Calculated properties

transition-state theory on optB88-vdW//r2SCAN+rVV10 (no better than guessing on published processes) predicts that the initial uptake of RuO4 after the inhibitor benzotriazole (100 Pa; a full layer wherever it stays) on clean TiN(100) versus NH₂/NH-terminated amorphous Si₃N₄ (4.3 and 4.3 nm⁻², respectively) (precursor partial pressure 10 Pa) (remark: r2SCAN+rVV10 missed its lab check on sticking probabilities; first steps on ideal surfaces, not a film's selectivity; one patch of a glass that a learned potential made; the slab has a lower form; this approach missed its lab check on selectivity; uptake on Si3N4 may be too low; uptake on TiN(100) is rough) has a log10 of the uptake rate on TiN(100) over that on Si3N4 (150 °C) of 2.4 and a log10 of the uptake rate on TiN(100) over that on Si3N4 (250 °C) of 1.5.